First-principles data

| formula | symmetry | system | functional | remark | result |
|---|---|---|---|---|---|
| a-In–Ga–Zn–O with cation ratio In:Ga:Zn = 2:1:3 | - | Zn atom (bonded to 4 O; 3.24 Å from the defect) at an O vacancy holding one H (charge +1; as H on metal; the missing O was bonded to 2 In, 1 Ga and 1 Zn; nearest metals Ga at 1.7 Å, In at 2.2 Å, In at 2.5 Å, Zn at 2.5 Å and Ga at 3.2 Å) | DFT (r2SCAN) | not checked against measurements; a learned potential made the glass; without the cell's charged background, about 0.2 eV higher per unit of positive charge; with the core hole its sign may differ | initial-state zinc 1s core-electron binding energy minus its mean value in the film without defects 0.52 eV; initial-state Zn 1s core-level shift (CLS) from the same atom's binding energy in the pristine structure 0.05 eV |
| non-crystalline In-Zn oxide of metal composition In:Zn = 2:1 | - | In atom (bonded to 5 O at 2.13 to 2.22 Å), defect-free, melt-quenched sample 3 | r2SCAN with semicore states | such values missed their lab check, which had only other elements; a learned potential made the glass; the sign means little, as η is near 1 | ¹¹⁵In nuclear quadrupole coupling constant (C_Q) -167 MHz |
| reaction Ir(cod)(Cp)* → Ir(cod)* + (Cp)* on Ir(211) precovered with 7.7 O per nm² | - | 1.82 nm² cell, cod: 1,5-cyclooctadiene | harmonic transition-state theory on optB88-vdW//rev-vdW-DF2 | the same calculation in rev-vdW-DF2 missed its lab check on clean surfaces' barriers; any barrier to entering the layer is left out; DFT didn't follow the whole path; may be too fast, as any rise to the separated fragments isn't counted | log₁₀ of the reaction probability per gas-surface collision at 300 °C, without blocking by the layer 0.0 |
| InGaZnO4:Pb (R3m, 25% substitution on the Zn site, [Pb] = 3.1×10²¹ cm⁻³) | - | Ga and Zn in separate layers, periodic neutral dopants, undoped r2SCAN lattice, site symmetry m | DFT (r2SCAN) | not checked against measurements; the host is distorted throughout the cell | strain along the c axis if the cell were allowed to relax 3.375 %; strain ⊥ c expected on cell optimisation 0.706 %; relative change in lattice parameter per unit dopant concentration 5.20 Å^3; computed lattice-strain contribution to the doping-induced band gap change -0.230 eV |
| Si3N4 on the polar faces of Al0.25Ga0.75N | - | Si atom (bonded to 3 N at 1.74 to 1.82 Å and 1 Si at 2.44 Å; 1.8 Å from the defect's centre; 4.6 Å into the amorphous Si3N4 from the interface at the metal face (0001) of Al0.25Ga0.75N) at an N vacancy (charge +1; 5.3 Å into the amorphous Si3N4 from the interface at the N face (000-1) of Al0.25Ga0.75N) in a stack | r2SCAN ΔSCF on HSE06 geometries | atoms' shifts narrowly missed their lab check; one small model of the interface; includes a wider rearrangement of the stack; the frozen core made Si's shifts 12% too large in test molecules | Si 2p binding energy shift with respect to the same atom without the defect -0.98 eV |
| loss of one H atom from adsorbed CH3CH2OH to the Pt(111) surface, leaving CH3CH2O* and H* | - | - | RPBE//rev-vdW-DF2 | - | transition-state energy relative to the gas-phase reactant 1.00 eV |
| hydroxylated monoclinic ZrO2(-111), with 4.5 bridging OH per nm² | - | surface O atom (bonded to H and Zr, and to Hf of the adsorbate; 0.9 Å above the adsorbate-free surface's top heavy atom) beside intact adsorbed Hf(OMe)4, coverage 0.75 per nm² | HSE06 ΔSCF on r2SCAN+rVV10 geometries | its lab check passed, but had no case like this; a bond of the surface opens | EB(O 1s) (adsorbate-free surface E_vac = 0, calibrated to one experimental line) 536.30 eV; XPS chemical shift of O 1s from the substrate component 1.67 eV |
| orthorhombic RhSi | #62 | antimony diffusing interstitially, cell setting with b < a < c | RPBE on r2SCAN geometries | not checked against measurements | energy barrier for migration parallel to [010] 2.39 eV; activation energy for migration within the (100) plane 2.52 eV; migration barrier in all three dimensions 2.70 eV; highest saddle-point energy along the Sb diffusion path relative to bulk Sb 5.86 eV |